{"formula": "tetragonal Hf-Au compound Hf2Au", "sg": "I4/mmm", "case": "neutral interstitial H atom, 27-atom simulation cell, -0.75% equibiaxial strain parallel to (001)", "xc": "PBE", "density of states within about 0.4 eV of the Fermi level [states/eV per atom]": 0.502}
{"formula": "cubic MoOS", "sg": "F-43m", "xc": "RPBE", "largest spin moment on one atom [μB]": 1.722}